Computed values

| crystal | space group | functional | volume per atom [Å3/atom] |
|---|---|---|---|
| In3Ga2As5 | R3m | GGA-PBEsol | 26.0 |